With optPBE-vdW, we obtain for In2PdBa in #63 a density of electronic states g(E) within roughly 0.2 eV on either side of the Fermi level of 0.682 states/eV per atom.
Calculations on Ge4Si3C in Pm with r²SCAN yield a density of electronic states g(E) within roughly 0.2 eV on either side of the Fermi level of 0.098 states/eV per atom.
Calculations on PtNb2Ta2 in #8 (+1.2% uniaxial deformation along [010]) with optB86b-vdW yield a density of electronic states g(E) within roughly 0.2 eV on either side of the Fermi level of 0.815 states/eV per atom.
With r²SCAN, we obtain for AlZr2Si2 in #15 a density of electronic states g(E) within roughly 0.2 eV on either side of the Fermi level of 0.434 states/eV per atom.